Simulation summary

Task: estimate the PBE result for trigonal Cd$_2$BaP$_2$ (P$\bar{3}$m1, no. 164) (+1% biaxial strain in the (11-20) plane, other dimensions held).
Answer: average nearest-neighbor distance 2.815 Å, smallest first-neighbour distance of barium 3.288 Å and maximum distance from Ba to its first-shell neighbors 3.302 Å

Task: estimate the MACE-MPA-0 (machine-learned potential) result for orthorhombic AlMn$_2$B (Pmn2$_1$, no. 31) (remark: without LO-TO splitting).
Answer: ω$_{max}$(Γ) 596 cm⁻¹

Q: What does PBEsol give for hexagonal Co$_3$Ti$_3$Ge$_2$Si (P$\bar{6}$, no. 174)?
A: The length of lattice vector a is 6.034 Å, the unit cell dimension c is 3.724 Å, the D$_{calc}$ is 6.982 g/cm3 and the average nearest-neighbor distance is 2.397 Å.

Q: What does PBE give for calcite-type AlBO3 (R-3c) (remark: without LO-TO splitting)?
A: The ω$_{max}$(Γ) is 1223 cm⁻¹.